r²SCAN predicts that Ga substituting for Zn (site 1 of 2) in β-ZnP2 (space group P21/c) (1 in 8) has a lattice parameter a of 8.700 Å, a lattice constant b of 7.241 Å, a lattice constant c of 7.672 Å, a mean dopant–neighbour distance over the 4 closest atoms of 2.373 Å and a relative variation of the volume per atom of 0.067 %.

DFT-LDA predicts that a neutral palladium interstitial in AuCu3-type NpPd3 (supercell size: 32 atoms, chemical potential limit: Pd-rich) (remark: doubtful: it includes the strain energy of another functional's geometry) has an E_form of 1.15 eV.

r2SCAN+SOC gives IrRhAl2 (space group Fm-3m) a density of states within about 0.2 eV of the Fermi energy of 0.310 states/eV per atom and an average Fermi velocity of 4.345 10⁵ m/s.

MS-B86bl predicts that Cr substituting for Mo (site 1 of 3) in Ta2Mo3C2N3 (space group P3m1) (1 in 12) (remark: doubtful: it includes the strain energy of another functional's geometry) has a ΔE_sub of 0.65 eV.

GGA-PBEsol predicts that MgAg2SiS4 (space group Fmm2) has a volume of 21.1 Å3/atom.

mBEEF gives silicon replacing arsenic in LaAuAs (space group P63/mmc, no. 194) (sublattice concentration 1/8) a density of states within about 0.4 eV of the Fermi energy of 0.607 states/eV per atom.

HSE predicts that TaPt8 (space group I4/mmm, no. 139) has a calculated energy band gap of 0.00 eV.

HSE predicts that the (100) surface of Ti2Te3 (space group C2/m) (12.0 Å film) (remark: doubtful) has a calculated minimum direct band gap of 0.525 eV.